DFT results

When UIr3 (space group Pm-3m) is calculated with r2SCAN (remark: metallic, and in good metals electrons carry most of the heat), the bulk modulus divided by modulus of rigidity is 2.04, the speed of sound (longitudinal) is 4.68 km s⁻¹, the transverse speed of sound is 2.55 km s⁻¹, the Debye sound velocity vD is 2.84 km s⁻¹, the Debye temp. is 334 K and the lower limit of lattice thermal conductivity is 0.84 W m⁻¹ K⁻¹. As measured, it has a Debye temperature of 293 K (AuCu3 type, polycrystal, calorimetric, low-temperature specific heat).

We ran r²SCAN+rVV10 on Rb3ThPu2S6 (space group C2/m, #12) and found that its electronic DOS at the Fermi energy is 0.64 per eV per atom.

We ran r2SCAN on TiRh4Zn2Ge (space group P4/mmm) and found that its atomic volume is 13.6 Å³/atom.

When CuAu3Al (space group Cmcm, #63) is calculated with r2SCAN (remark: metallic, and in good metals electrons carry most of the heat), the bulk modulus divided by modulus of rigidity is 5.62, the speed of sound (longitudinal) is 3.58 km s⁻¹, the transverse speed of sound is 1.36 km s⁻¹, the Debye sound velocity vD is 1.54 km s⁻¹, the Debye temp. is 183 K and the lower limit of lattice thermal conductivity is 0.56 W m⁻¹ K⁻¹.

When SrCr2SnO6 (space group R3, #146) is calculated with r²SCAN+U, the mean net atomic charge of Sr from Bader analysis is 1.61 e, the mean net atomic charge of Cr from Bader analysis is 1.87 e, the mean net atomic charge of Sn from Bader analysis is 2.47 e and the mean net atomic charge of O from Bader analysis is -1.30 e.

We ran r2SCAN on Gd (space group Cmme, #67) and found that its reflectance at a wavelength of 450 nm is 48 %, its reflectance at a wavelength of 550 nm is 54 %, its reflectance at a wavelength of 633 nm is 57 % and its reflectance at a wavelength of 650 nm is 57 %.

We ran r2SCAN on SrGaSi (space group Pmmm, #47) and found that its reflectance dip wavelength is 750 nm and its reflectance R(λ_dip) is 30 %.

When CePuO4 (space group R-3m, #166) is calculated with r²SCAN shifted to the HSE06 gap, the calculated energy difference ΔE (absorption onset minus band gap) is 0.41 eV, the absorption threshold for vertical transitions at α = 10 μm⁻¹ is 2.99 eV, the optical absorption coefficient for vertical transitions at a wavelength of 589 nm is 0.00 per μm and the ideal solar cell efficiency for a 0.5 μm thick absorber with direct absorption only is 4.6 %.

When Co2PdZn8 (space group Immm, #71) is calculated with r2SCAN, the mean net atomic charge of Co from Bader analysis is -0.21 e, the mean net atomic charge of Pd from Bader analysis is -0.71 e and the mean net atomic charge of Zn from Bader analysis is 0.14 e.

We ran r²SCAN+rVV10 on BiPSe4 (space group C2/c, #15) and found that its effective mass of electrons is 0.50 m0.

We ran r2SCAN on Y2IrCu2 (space group C2/m) and found that its atomic volume is 19.8 Å³/atom.

We ran HSE06 on PuTiO5 (space group C2/m) and found that its calculated band gap is 2.46 eV.

When RuRhSn4 (space group I4/mcm, #140) is calculated with r2SCAN, the 5p orbital population per Sn atom (occupied states) is 2.5 and the occupied Sn 5p band center relative to the Fermi level is -3.69 eV.

We ran r2SCAN on MgTiPt14 (space group P4/mmm, #123) and found that its plasma frequency ωp is 4.43 eV, its root mean square (RMS) electron velocity on the Fermi surface is 3.23 ×10⁵ m/s, its ρλ is 9.11 ×10⁻¹⁶ Ω m², its smallest principal plasma frequency is 3.93 eV, its highest plasma frequency ωp in any direction is 4.67 eV and its product of resistivity and electron mean free path along the most favourable axis is 8.66 ×10⁻¹⁶ Ω m².

We ran r²SCAN+SOC on Ag2SiS3 (space group Cc, #9) and found that its magnitude of the valence-band spin splitting is 28 meV and its energy separation of the spin-split conduction bands is 0.00 meV.

When LaZn9Ga3 (space group C2/m, #12) is calculated with r2SCAN, the worst-axis ρ0λ is 21.1 ×10⁻¹⁶ Ω m².